Calculated properties

[r2SCAN] alpha-quartz GeO2, nearest-neighbor H_i–H_i pair, charge 0, C2 symmetry, local vibrational mode: the highest of 5, mainly a stretch of H-H: anharmonic fundamental wavenumber without mode coupling = 4224 1/cm, first overtone ν_02 (anharmonic) = 8231 1/cm, anharmonically corrected fundamental band position after exchange of both H for D = 3033 1/cm, anharmonic H/D frequency ratio = 1.393, relative anharmonic shift from the harmonic wavenumber = -4.8 %
[r2SCAN] BN in F-43m, nearest-neighbor H_i–V_B pair, charge -1, C1 but nearly C3v symmetry, local vibrational mode: the highest of 2, mainly a stretch of N-H (remark: the neighbours' giving way would lower it by roughly 2%): anharmonic fundamental wavenumber without mode coupling = 2795 1/cm, first overtone ν_02 (anharmonic) = 5314 1/cm, anharmonic v = 0 → 1 transition wavenumber on deuteration (H → D) = 2097 1/cm, anharmonic H/D frequency ratio = 1.333, relative anharmonic shift from the harmonic wavenumber = -8.1 %
[r2SCAN] zinc-blende GaAs in F-43m, vacancy of Ga next to interstitial H, charge -2, C3v symmetry, local vibrational mode: the highest of 2, mainly a stretch of As-H: anharmonic fundamental wavenumber without mode coupling = 2049 1/cm, first overtone ν_02 (anharmonic) = 3975 1/cm, anharmonic v = 0 → 1 transition wavenumber on deuteration (H → D) = 1483 1/cm, anharmonic H/D frequency ratio = 1.382, relative anharmonic shift from the harmonic wavenumber = -5.4 %
[r2SCAN] HfO2 in Pca21, C on O's site next to interstitial H, charge +3, at a 3-fold site of O, C1 symmetry, local vibrational mode: the highest of 5, mainly a stretch of C-H (remark: the neighbours' giving way would lower it by roughly 1%): anharmonic fundamental wavenumber without mode coupling = 2900 1/cm, first overtone ν_02 (anharmonic) = 5687 1/cm, anharmonic v = 0 → 1 transition wavenumber on deuteration (H → D) = 2144 1/cm, anharmonic H/D frequency ratio = 1.353, relative anharmonic shift from the harmonic wavenumber = -3.9 %